Calculated properties

According to SevenNet-0+D3(BJ) (machine-learned potential), a neutral selenium vacancy (VSe) (next to 2 Al and 1 As) in monoclinic AlAsSe₃ (space group C2/m) (30-atom cell, μ_i = μ_i(pure element)) has a formation energy E_f of 1.38 eV.

At the TM level, Zr substituting for Sc in Sc2Si3 (space group Fdd2) (1 in 12) shows an electronic DOS in a window of about ±0.4 eV centered on the Fermi energy of 0.374 states/eV per atom.